## molysite (iron(III) chloride) (space group R-3), isolated sheet, 2 ML
rev-vdW-DF2 results
remark: not the ground state
largest spin moment on one atom: 3.841 μB

## CoF3 (space group R-3c), (10-10) surface, 7.4 Å film
PBE results
remark: not the ground state
largest spin moment on one atom: 2.951 μB
density of states within about 0.2 eV of the Fermi level: 0.524 states/eV per atom
spin polarisation near the Fermi level: -52.84 %

## CrTaO4 (space group I41md)
PBEsol results
largest spin moment on one atom: 2.307 μB

## monoclinic ordered Hf0.25Ti0.75O2 (space group P2), neutral point defect V_{Ti} (site 1 of 3), supercell of 24 atoms
PBEsol results
largest spin moment on one atom: 0.565 μB

## orthorhombic Ge2NbO8Ti (space group C222)
r²SCAN results
largest spin moment on one atom: 0.399 μB

## tetragonal NaH (sodium hydride) (space group I4/mmm), point defect Ba_{Na}, biaxial ε_∥ = +1% on (001), doping level 1/16
PBEsol results
largest spin moment on one atom: 0.186 μB

## CdCl2-type CoCl2 (space group R-3m), sheet, 1 layer
PBE+U results
largest spin moment on one atom: 2.608 μB

## Y6Sc6In3SiN14 (space group Cm)
LDA results
remark: doubtful
largest spin moment on one atom: 0.000 μB

## MnSe (space group R-3m)
PBEsol results
largest spin moment on one atom: 4.082 μB

## tetragonal Sr2GaTaO6 (strontium gallium tantalate) (space group I4/m), point defect N_{O} (6-fold site), on 1 of 24 sublattice sites
r²SCAN results
largest spin moment on one atom: 0.484 μB

## monoclinic ordered Ge0.0625Si0.9375 (space group Cm), neutral point defect V_{Si} (site 12 of 15), supercell of 48 atoms
HSE03 results
largest spin moment on one atom: 0.211 μB

## cubic Rb2PbCl6 (rubidium hexachloroplumbate) (space group Fm-3m), neutral point defect V_{Rb}, supercell of 36 atoms
r²SCAN results
largest spin moment on one atom: 0.035 μB

## phenacite-type germanium(IV) nitride, neutral point defect V_{Ge}, supercell of 28 atoms
PBEsol results
remark: doubtful
largest spin moment on one atom: 0.359 μB

## rhombohedral I6Na2Re (space group R-3), isolated sheet, 1-layer
PBE results
largest spin moment on one atom: 2.713 μB

## orthorhombic Cu2O8SSe (space group Amm2)
PBE+D3(BJ) results
largest spin moment on one atom: 0.657 μB

## orthorhombic Br2CoCrS2 (space group Pmm2), isolated sheet, 2 ML
LDA results
largest spin moment on one atom: 2.702 μB